Computed values

| Crystal | Symmetry | Case | Functional | Remark | Result |
|---|---|---|---|---|---|
| Al2LiMg3Zn6 | R3m | - | PBEsol | - | longitudinal speed of sound in a polycrystal 4.847 km/s; transverse speed of sound in a polycrystal 2.533 km/s; elastic Debye temperature 332.8 K |
| TiMo6Ga | Amm2 | - | r2SCAN | - | density 9.245 g/cm³; mean distance to the nearest neighbour 2.695 Å; lattice constant a 3.176 Å; lattice constant b 8.875 Å; lattice constant c 8.836 Å; mean distance from the Mo site to its 14 nearest neighbours 2.901 Å |
| ZrCuIn | P63mc | on the lattice of ZrAuIn | r2SCAN | without LO-TO splitting | highest zone-center phonon 172 cm⁻¹ |
| Bi2Li2PbSr | P-3m1 | - | HSE06 | - | onset of strong absorption (10 per μm) 1.000 eV; reflectance at 589 nm 58.84 %; refractive index at 589 nm 4.571; extinction coefficient at 589 nm 3.658; refractive index at 193 nm 1.050; extinction coefficient at 193 nm 1.964 |